Computed values

We ran PBEsol on r2SCAN+rVV10 geometries on the short-circuited W(110)/Pca2_1-Hf0.5Zr0.5O2(001)/W(110) heterostructure (8 cation planes thick, ordered alloy, bcc W strained to fit the film, abrupt single-domain model, polarization counted from cubic fluorite, with Zr in place of all the outermost cations at its top interface, polarized away from the top interface) (remark: not checked against measurements) and found that its electron barrier shift ΔΦ_e at the upper interface (nonstoichiometric minus stoichiometric) is 0.05 eV.
When the short-circuited Mo(110)/Pca2_1-Hf0.5Zr0.5O2(001)/Mo(110) heterostructure (thickness: 8 cation planes, alloy: ordered, electrodes: bcc Mo strained to the film, model: abrupt, single-domain, P reference: cubic fluorite, top interface: 100% Y on the outermost cation sites and 1/2 O removed per site, P direction: bottom to top) is calculated with RPBE on r2SCAN+rVV10 geometries (remark: not checked against measurements), the electron barrier shift ΔΦ_e at the upper interface (nonstoichiometric minus stoichiometric) is -0.56 eV.
We ran TASK on r2SCAN+rVV10 geometries on a wurtzite-phase Al0.67Sc0.33N (0001) layer between two grounded Ru (0001) contacts (8 cation planes thick, ordered alloy with zigzag chains of the rarer cation, hcp Ru strained to fit the film, abrupt single-domain model, with 1 N added for each outermost cation at its top interface, polarized away from the top interface) (remark: not checked against measurements) and found that its electron barrier shift ΔΦ_e at the upper interface (nonstoichiometric minus stoichiometric) is 1.19 eV.